SiO₂ (No. 70), neutral Si vacancy, cell size N_atoms = 36
functional: PBE+D3(BJ)
net μ_spin per cell: 4 μB
highest spin magnetic moment among all atomic sites: 0.954 μB

2H-WTe₂ (No. 194)
functional: rev-vdW-DF2
V/N: 25.7 Å³ per atom

ordered SnS₀.₇₅Se₁.₂₅ (No. 6), two-dimensional crystal, layer count 1
functional: rev-vdW-DF2
remark: doubtful
ionization energy: 6.20 eV

InGaAl₂N₄ (No. 111), Zn atom occupying a Ga lattice site, +1% biaxial strain in the (001) plane, 1/4 doping
functional: DFT (PBEsol)
substitution energy: 2.42 eV